Q: What does AM05 give for PtIrGeSi in Pm (remark: doubtful: it includes the strain energy of another functional's geometry)?
A: The energy of formation is -0.63 eV/atom.

Task: estimate the SCAN result for a two-dimensional crystal of CuInSe2.
Answer: energy of formation -0.31 eV/atom